First-principles data

[PBEsol] rhombohedral BiAlO₃, ε_[11-20] = +1.2%, uniaxial: conduction-band effective mass = 0.39 m0